B2NSb (P-6m2) was studied in rev-vdW-DF2 (remark: doubtful), where its c-axis lattice parameter equals 6.293 angstrom. Within DFT-PBEsol, perovskite SrTaNO2 (I4/mcm) (+3% biaxial strain in the (100) plane) is found to have a c-axis lattice parameter of 8.447 angstrom, a mass per unit volume of 7.820 g/cm3, a mean NN distance of 2.163 angstrom, a shortest O–neighbor distance in the first coordination shell of 2.019 angstrom, a distance from O to its farthest first-shell neighbor of 2.037 angstrom and a strain perpendicular to the (100) plane of -1.893 %. Experiment gives unstrained SrTaNO2 (tetragonal perovskite, I4/mcm) a = 5.702, c = 8.054 Å. Mg2O6SiSn (R3) ((10-10)-plane biaxial strain: +1.5%) was studied in DFT-PBE, where its c-axis lattice parameter equals 13.99 angstrom, its mass per unit volume equals 4.604 g/cm3, its mean NN distance equals 1.903 angstrom, its shortest Mg–neighbor distance in the first coordination shell equals 2.024 angstrom, its distance from Mg to its farthest first-shell neighbor equals 2.323 angstrom and its strain perpendicular to the (10-10) plane equals -0.862 %. ilmenite CdO3Sn (R-3) (at 3 GPa) was studied in DFT-PBEsol (remark: doubtful), where its c-axis lattice parameter equals 14.75 angstrom. As measured, CdO3Sn (ilmenite, R-3) at ambient pressure has a = 5.453, c = 14.96 Å (298 K). Within DFT-PBE, Cs2LaO8Ta2 (P4/mmm) (uniaxial strain ∥ [100]: +1.6%) is found to have a c-axis lattice parameter of 15.31 angstrom, a mass per unit volume of 6.224 g/cm3, a mean NN distance of 2.318 angstrom, a shortest Cs–neighbor distance in the first coordination shell of 3.264 angstrom, a distance from Cs to its farthest first-shell neighbor of 3.383 angstrom and a ⟨ε⊥⟩ of -0.273 %. Within DFT-PBE, Al3As5Ga3Sb (P3m1) ((10-10)-plane biaxial strain: -1.5%) is found to have a c-axis lattice parameter of 19.89 angstrom, a mass per unit volume of 4.492 g/cm3, a mean NN distance of 2.476 angstrom, a shortest Ga–neighbor distance in the first coordination shell of 2.472 angstrom, a distance from Ga to its farthest first-shell neighbor of 2.646 angstrom and a strain perpendicular to the (10-10) plane of 0.950 %. Within DFT-PBEsol, ordered OsGe0.25Si0.75 (R3) ((11-20)-plane biaxial strain: -1.5%) is found to have a c-axis lattice parameter of 8.240 angstrom, a mass per unit volume of 14.16 g/cm3, a mean NN distance of 2.391 angstrom, a shortest Os–neighbor distance in the first coordination shell of 2.368 angstrom, a distance from Os to its farthest first-shell neighbor of 2.959 angstrom and a strain perpendicular to the (11-20) plane of 1.203 %. TaTi2C2Si (P-6m2) (+1.6% uniaxial strain along [11-20]) was studied in DFT-r2SCAN, where its c-axis lattice parameter equals 17.57 angstrom, its mass per unit volume equals 7.360 g/cm3, its mean NN distance equals 2.226 angstrom, its shortest Si–neighbor distance in the first coordination shell equals 2.652 angstrom, its distance from Si to its farthest first-shell neighbor equals 2.699 angstrom and its ⟨ε⊥⟩ equals -0.442 %.